Calculated properties

Be on Zr's site in Pb2ZrTiO6 (space group R3m) was studied in DD-RSH-CAM (remark: a further charge may be stable), where its highest stable charge state equals 0.00 e and its lowest charge state that is stable equals -2 e.

Within PBEsol ΔSCF on r2SCAN+rVV10 geometries, a surface Hf atom (bonded to 4 O, 2 F and H; 1.1 Å below the adsorbate-free surface's top heavy atom) beside intact adsorbed Si2H6 on fluorinated monoclinic HfO2(001), with 7.6 bridging F per nm² (coverage 0.95 per nm²) (remark: its lab check passed, but had no case like this; one of several forms of this termination; the surface is metastable, as it has a lower form; its calibration, in a metal, may not carry over; less sure for a transition metal in a compound) is found to have a BE(Hf 4f7/2) relative to E<sub>vac</sub> of the surface prior to adsorption (single-line experimental calibration) of 22.23 eV.

A periodically ordered alloy containing 1 Ge_W per 16 W lattice sites in W (space group Im-3m, cubic) (charge-neutral W<sub>15</sub>Ge cell with Pm-3m symmetry, uniaxial tensile loading along [100], all other stress components relaxed to zero) was studied in DFT-r2SCAN, where its true tensile stress σ at ε = 1% equals 3.70 GPa, its true tensile stress σ at ε = 2.5% equals 8.78 GPa, its true tensile stress σ at ε = 5% equals 15.8 GPa, its true tensile stress σ at ε = 7.5% equals 21.1 GPa, its true tensile stress σ at ε = 10% equals 23.8 GPa and its true tensile stress σ at ε = 12.5% equals 25.3 GPa.

Within transition-state theory with Eckart tunneling on r2SCAN-D4//ωB97X-D3(BJ), the homogeneous gas reaction In(CH<sub>3</sub>)<sub>3</sub> + F → In(CH<sub>2</sub>)(CH<sub>3</sub>)<sub>2</sub> + HF (abstraction by F) (remark: in ωB97M-V at 300 °C it's limited by collisions, so only an upper bound; overstated, as the saddle lies below the reactants; the pair may be trapped as a complex) is found to have a log10 of the high-pressure-limit rate constant (cm³ molecule⁻¹ s⁻¹) at 100 °C of -9.3, a log10 of the high-pressure-limit rate constant (cm³ molecule⁻¹ s⁻¹) at 200 °C of -9.2, a log10 of the high-pressure-limit rate constant (cm³ molecule⁻¹ s⁻¹) at 300 °C of -9.2 and a log10 of the high-pressure-limit rate constant (cm³ molecule⁻¹ s⁻¹) at 400 °C of -9.1.

the gas-phase ion-pair formation e⁻ + BCl3(py) → BCl2(py)⁺ + Cl⁻ + e⁻ (py: pyridine) was studied in CCSD(T)//ωB97X-D3(BJ) (remark: not checked against measurements), where its 0 K thermochemical limit for the reaction equals 6.24 eV.

An In atom (bonded to 5 O; 2.74 Å from the defect) at interstitial H (charge +1; as a hydroxyl; nearest metals In at 2.5 Å, In at 2.7 Å, In at 2.7 Å, In at 2.8 Å and In at 2.9 Å) in amorphous indium gallium oxide with an atomic In:Ga ratio of 2:1 was studied in DFT-r2SCAN (remark: such values missed their lab check, which had only other elements; a learned potential made the glass), where its nuclear quadrupole interaction constant C_Q(¹¹⁵In) equals -200 MHz and its quadrupolar asymmetry parameter η<sub>Q</sub> equals 0.52.

The band of the Si-O stretch of OH bonded to Si (mixed with the motion of the slab's own bonds; bend of OH bonded to Si; 2 modes per cell) at the reacting site before the step O-SiMe3* + ZnEt2 → O-ZnEt* + SiMe3Et (earlier: SiMe3(NMe2) binds at O-H and loses NMe2 as HNMe2) on α-cristobalite SiO<sub>2</sub>(101) surface with 4.9 single silanol groups per nm² (supercell cross-section 1.6 nm²) was studied in rev-vdW-DF2 (remark: not checked against measurements), where its surface-normal component of the infrared intensity per cell equals 2.6 km/mol.

The band of the Ga-O stretch of OH bonded to Ga (5 modes per cell) at the reacting site before the step O-H* + MoO2Cl2 → O-MoO2Cl* + HCl on GaAs(110) surface with each top-layer Ga capped by one OH and each top-layer As by one H (supercell cross-section 1.4 nm²) was studied in DFT-PBEsol, where its intensity-weighted average harmonic wavenumber equals 615 cm-1.

Within DFT-HSE06, the Al<sub>Ge</sub>-Y<sub>Ge</sub> complex in α-quartz GeO<sub>2</sub> (space group P3<sub>1</sub>21, trigonal) (charge -1, spin 1/2, about C1 symmetry, nucleus: Ge with 4 O at 1.71 to 1.75 Å, 3.58 Å from the atom with the most spin) (remark: the isotropic part lacks core polarization) is found to have an isotropic hyperfine coupling A<sub>iso</sub> of the ⁷³Ge nucleus of 1.87 MHz and a ⁷³Ge dipolar hyperfine constant T (A∥ = a<sub>iso</sub> + 2T) of 0.04 MHz.

The Y<sub>Al</sub>-V<sub>O</sub> complex in α-Al<sub>2</sub>O<sub>3</sub> (charge -1, spin 1/2, about C1 symmetry, nucleus: Al with 5 O at 1.88 to 2.07 Å, 2.87 Å from the atom with the most spin) was studied in DD-PBE0 on HSE06 geometries, where its quadrupole coupling constant C<sub>Q</sub>(²⁷Al) equals -11.7 MHz and its atomic spin population (Voronoi partitioning) equals 0.159 electrons.

a SrTiO<sub>3</sub>–BaZrO<sub>3</sub> perovskite superlattice with (111) orientation (I-4 symmetry, alternating blocks of 1 and 1 cation planes, mechanically free) was studied in r2SCAN+rVV10 (remark: not checked against measurements; its symmetry isn't settled), where its calculated bandgap energy equals 2.94 eV.

Within rev-vdW-DF2, Mo(cyclo[C(CH2)CHCHCHCHCH])(PhMe) adsorbed on Mo(110) precovered with 9.1 O per nm² (cell cross-section 1.75 nm^2) (remark: this method missed its lab check on clean surfaces; an adsorbate's ring lies on the surface, and has nearly left its metal; it binds differently on the clean surface) is found to have an adsorption energy relative to that on the clean surface (positive = destabilized) of 2.31 eV.

Within RPBE//rev-vdW-DF2, the reaction SiH<sub>3</sub>Cl* → SiH<sub>3</sub>* + Cl* on Ru/Si-terminated CsCl-type RuSi(110) precovered with 12.3 F per nm² (cell cross-section 0.97 nm^2) (remark: the layer has a lower arrangement that the search missed; the barrier may be far too high, as the path may not begin at the reactant's lowest pose; the surface itself rearranges; counts from the reactant's rearranged layer; the top may be too high, as its layer is in a higher form than the reactant's; may include a further rebuilding of the surface; only an estimate, as no saddle converged; it binds differently on the clean surface) is found to have a transition-state energy relative to that on the clean surface, both referenced to the gas phase of 2.40 eV.

Within TASK on r2SCAN geometries, Ge (Fd-3m) with V on 3.12% of the Ge sites (1.4×10²¹ cm⁻³) (periodic array of neutral dopants, at the undoped r2SCAN lattice, no spin-orbit coupling, conduction band edge taken at L) (remark: not checked against measurements; the valence band edge is ill-defined) is found to have a ΔE<sub>VBM</sub> (doped − undoped, lowest sublevel, maj. spin) of -0.364 eV, a spectral weight of the lowest level of the split valence band edge (majority spin) of 70 %, a ΔE<sub>VBM</sub> (doped − undoped, 2nd-lowest sublevel, maj. spin) of 1.464 eV, a 2nd-lowest E<sub>v</sub> sublevel spectral weight (majority spin) of 19 %, a dopant-induced energy shift of the third-lowest component of the split VBM, majority-spin channel of 1.787 eV and a percentage spectral weight of the third-lowest split VBM level, majority-spin channel of 8 %.

Within DFT-r2SCAN, a Ga atom (with a share of the trapped electrons; neighbours O at 1.86, 1.90 and 1.95 Å; nearest metal Zn at 2.40 Å; 4.0 Å from the defect) at interstitial H (charge -1; as a hydroxyl; nearest metals Zn at 2.4 Å, Ga at 2.4 Å, Zn at 2.4 Å, Zn at 2.6 Å and Ga at 3.2 Å) in amorphous gallium zinc oxide with an atomic Ga:Zn ratio of 1:1 (remark: a learned potential made the glass; metals trap two of the electrons; includes a lasting rearrangement of the glass) is found to have a change in s-orbital occupation in the atomic sphere relative to the same atom in the defect-free structure of 0.13.

Within r2SCAN+rVV10, an isolated Au adatom on F-terminated TiN(111) (a full F monolayer in place of the next N layer) (remark: this method missed its lab check on barriers; the adatom is metastable, as it's lower once it enters or rearranges the surface; a lower route may have been missed; an idealized termination) is found to have an adatom migration barrier for hopping in the most favorable direction of 0.165 eV.

Sn substituting for W in amorphous WSi<sub>2</sub> (mean of the per-site values) was studied in RPBE on r2SCAN geometries (remark: not checked against measurements; a learned potential made the glass; some hops differ from the host atom's; only 2 sites gave a value; sites were chosen for an easy hop of the host's atom), where its defect-pair binding energy with a neighbouring V_W (positive: attractive, negative: repulsive) equals 0.52 eV and its activation energy of the vacancy hop relative to that of W itself (difference in barriers minus vacancy binding) equals -1.82 eV.

hydrogen interstitial (H_i) in a-In-Al-Zn-O with In:Al:Zn = 3:1:2 (site with 2 Zn neighbours, averaged over 3 sites) was studied in DFT-HSE06 (remark: a learned potential made the glass; probably too shallow; leaves out levels buried in the valence band), where its filled Kohn-Sham level of H relative to the conduction band minimum, charge -1 equals -1.84 eV.

Within PBEsol on HSE06 geometries, the F<sub>O</sub>-V<sub>Y</sub> complex in cubic Y<sub>2</sub>O<sub>3</sub> (charge -1, spin 1/2, on the Y site with 6 O at a mean 2.28 Å, about C1 symmetry, nucleus: Y with 6 O at 2.23 to 2.32 Å, 2.3 Å from the atom with the most spin) (remark: this charge is never the stable one; the isotropic part lacks core polarization) is found to have an isotropic HFCC of ⁸⁹Y of 5.46 MHz and an Y-89 axial HFCC b (A∥ = a<sub>iso</sub> + 2b) of -0.45 MHz.

an As vacancy near the interface of HfO2 on Ga-terminated GaAs(001) (4.7 Å into the GaAs from interface 1, the upper cation-terminated (001) face of GaAs against HfO2, at a site bonded to 4 Ga) was studied in HISS (remark: one site in one model; shallow levels aren't counted; the defect moves or rebonds away from this site), where its thermodynamically stable charge state for E<sub>F</sub> at the GaAs valence band maximum equals 3 e and its q(E<sub>F</sub> = E<sub>CBM</sub>), GaAs equals -3 e.

The Li<sub>In</sub> defect in InAl<sub>3</sub>P<sub>4</sub> (space group P-43m, cubic) (ordered phase of the alloy) was studied in DFT-r2SCAN, where its r<sub>min</sub>(Li–P), charge state q = -1 equals 2.38 angstrom, its Δr(Li) from the lattice site, q = -1 equals 0.10 angstrom, its r<sub>min</sub>(Li–P), charge state q = -2 equals 2.40 angstrom and its Δr(Li) from the lattice site, q = -2 equals 0.00 angstrom.

Within TASK on r2SCAN geometries, heavily phosphorus-doped Si<sub>3</sub>Ge (P-4m2, doping concentration 1.9 × 10²⁰ cm⁻³, 0.521% of the Si sublattice) (ordered alloy, periodic array of neutral dopants, site next to 4 Si, undoped r2SCAN lattice, site symmetry -42m, no SOC) (remark: the same calculation in HSE06 missed its lab check; another form is close in energy, and other methods may prefer it) is found to have a cc component of the optical mass tensor for undoped host bands rigidly filled to the same electron density of 0.290 m_e and a m*<sub>opt</sub> ⊥ c (undoped host, rigid bands, same n) of 0.611 m_e.

Within DFT-r2SCAN, Ta diffusion along the (21-31) twin boundary in hcp Ru (remark: this method missed its lab check) is found to have an activation energy for diffusion along [-12-1-3] (including any defect formation energy) of 3.30 eV and an activation energy including any defect formation (in the plane, perpendicular to [-12-1-3]) of 3.30 eV.

the first transition state in the aqueous cleavage of the Si-N bond of Si(NHSiH3)(NH2)2-NHSiH3 (a cluster model of silicon nitride) by F⁻ with NH4⁺ (3 further explicit waters, etchant at 1 mol/L, its parts already together, associative path; at this point: Si-F forms) was studied in B3LYP-D4/C-PCM, where its Si–N_LG distance (LG: leaving group) equals 1.731 angstrom, its imaginary frequency magnitude equals 124 cm-1, its length of the partially formed Si-F bond equals 2.229 angstrom and its ∠(forming bond, bond to LG) equals 81 °.